Simulation summary

- MgZnTe₂ in I4̄2d, tetragonal, Li replacing Mg (Li(Mg)): r²SCAN+rVV10 with HSE06 band edges E(0/−) - E_VBM 0.11 eV, E_CBM - E(0/−) 2.68 eV
- cesium diuranate (Cs₂U₂O₇) in C2/m, monoclinic, (010) surface, outermost layer Cs₂U₂O₇, subsurface Cs₂U₂O₇: DFT-r2SCAN azimuthally averaged tensile surface stress 0.4 N/m
- rhombohedral dysprosium oxyfluoride, S replacing F (S(F)): r²SCAN with HSE06 band edges (remark: further charges may be stable; 4f levels left out) E(3+/+) - E_VBM 1.78 eV, E_CBM - E(3+/+) 4.88 eV, E(+/−) - E_VBM 2.39 eV, E_CBM - E(+/−) 4.28 eV
- perovskite calcium ruthenium trioxide, Si in dilute solid solution: DFT-r2SCAN (remark: it replaces Ru; with a chemical potential of -1.4 eV for the replaced atom) enthalpy of solution from the pure element -5.79 eV
- Hf3SiN in Cmcm, (130) surface, ending in Si over Hf: DFT-r2SCAN outward displacement of the outermost Si atoms relative to the slab centre 0.13 Å
- Ba₂ZnGe₂O₇ in P4̄2₁m, tetragonal, Li replacing Zn (Li(Zn)): r²SCAN with HSE06 band edges E(+/0) - E_VBM 0.25 eV, E_CBM - E(+/0) 4.79 eV, E(0/−) - E_VBM 1.15 eV, E_CBM - E(0/−) 3.89 eV
- K₂SrNb₆Cl₁₈(011̄2) surface in R3̄, rhombohedral, outermost layer K, subsurface 2 Cl, from the bulk band edges: DFT-HSE06 electron affinity (EA) 3.40 eV
- CaV₁.₇₅Sc₀.₂₅O₄ in P2₁/c, monoclinic, randomly substituted solid solution: r²SCAN+U formation energy from the elements -2.92 eV/atom
- CsOH·3H2O in P21/c, interstitial H: r²SCAN+rVV10 with HSE06 band edges E(+/−) - E_VBM 4.45 eV, E_CBM - E(+/−) 2.06 eV
- Sr3Cr2MoO9 in P-3m1, (01-11) surface, ending in Sr3O3 over Cr2MoO6, from the bulk band edges: r²SCAN+U electron affinity (EA) 1.77 eV
- YAl2 in Fd-3m, (111) surface, ending in half a plane of Y over Al: DFT-r2SCAN vacuum work function 3.50 eV
- m-hafnium dioxide, Cu in an interstitial position (Cuᵢ): DFT-HSE06 E(3+/2+) - E_VBM 0.48 eV, E_CBM - E(3+/2+) 5.24 eV, E(2+/+) - E_VBM 2.39 eV, E_CBM - E(2+/+) 3.32 eV, E(+/−) - E_VBM 4.82 eV, E_CBM - E(+/−) 0.90 eV
- ordered ferroelectric HZO, Li interstitial migration, singly positive: RPA+ on HSE06's orbitals (remark: this method missed its lab check) energy barrier to migration along [1 0 0] 1.19 eV
- Na2CuCrF7 in Pnma, (110) surface, ending in half a plane of F over F, F, 2 F, 2 F, Na4Cu2Cr2, 2 F, 2 F, F, F, 2 F and F: r²SCAN+U computed band gap at the surface 1.17 eV
- Sr₄Nb₂O₉ in C2/c, monoclinic: DFT-r2SCAN Nb–O nearest-neighbor distance 1.86 Å, Sr–O nearest-neighbor distance 2.36 Å
- Y₀.₅Mg₀.₅B₂ in P6/mmm, hexagonal, randomly substituted solid solution: DFT-r2SCAN mean Y–B NN distance 2.64 Å, mean Mg–B NN distance 2.61 Å